First-principles data

When Mo₇Hf (space group Im3̄m, no. 229) is calculated with r²SCAN, the absorptive part of the interband relative permittivity at 0.5 eV is 59, the absorptive part of the interband relative permittivity at 0.75 eV is 42, the absorptive part of the interband relative permittivity at 1 eV is 34, the absorptive part of the interband relative permittivity at 1.25 eV is 35, the absorptive part of the interband relative permittivity at 1.5 eV is 33 and the absorptive part of the interband relative permittivity at 2 eV is 33.

We ran r²SCAN on Zr2ON2 (space group P1) and found that its DOS effective mass md* of the conduction band is 0.67 mₑ, its Nc at 300 K is 1.4e+19 per cm³, its CB1–CB2 separation is 0.66 eV, its mh* is 1.7 mₑ, its effective hole mass for density of states calculations is 2.5 mₑ and its effective valence band density of states (300 K) is 9.7e+19 per cm³.

When RhRb₄O₄ (space group I4/m, no. 87) is calculated with r²SCAN, the computed energy band gap is 1.3 eV.

When YSc2Cu4Ge2Si2 (space group Immm) is calculated with r²SCAN, the stiffness matrix element C44 is 79.0 GPa, the stiffness matrix element C55 is 74.5 GPa and the stiffness matrix element C66 is 102 GPa.

When AuIn3Sn2S8 (space group R3m) is calculated with r²SCAN, the Drude plasma frequency is 0.69 eV, the r.m.s. Fermi speed is 2.60 ×10⁵ m/s, the λ × ρ0 is 285 ×10⁻¹⁶ Ω m², the minimum plasma energy ħω_p is 0.42 eV, the max. plasma freq. is 0.80 eV and the resistivity–mean free path product along the best axis is 212 ×10⁻¹⁶ Ω m².

We ran r²SCAN on BiSn₂Pd₈ (space group C2/m, no. 12) and found that its mean Bader basin volume V_Bader of Pd is 17.0 Å³, its mean Bader basin volume V_Bader of Sn is 15.7 Å³ and its mean Bader basin volume V_Bader of Bi is 19.9 Å³.

We ran r²SCAN on TaTi (space group P4/mmm, no. 123) and found that its mean atomic volume is 18 Å³/atom.

We ran r²SCAN on FeRb₃S₃ (space group P2₁/c, no. 14) and found that its Weiss temperature θW is -630 K.